MgSnS2 [P4/nmm, No. 129], at 2 GPa by r2SCAN+rVV10 → unit-cell edge length a 4.870 Å, length of lattice vector c 7.994 Å, density 3.628 g/cm^3, ⟨d_NN⟩ 2.567 Å